DFT results

Formula; Case; Method; Remark; Oxygen-17 quadrupolar coupling C_Q [MHz]
amorphous InGaZnO4 of low density (5.24 g/cm³); "O atom (bonded to 1 Ga and 3 Zn; 3.86 Å from the defect) at interstitial H (charge -1; as H on metal; nearest metals Zn at 1.8 Å, In at 1.9 Å, Zn at 2.7 Å, Ga at 2.7 Å and In at 2.8 Å)"; HSE06 on r2SCAN geometries; "such values missed their lab check; a learned potential made the glass; usually not the lowest form at this charge; includes a lasting rearrangement of the glass"; -3.11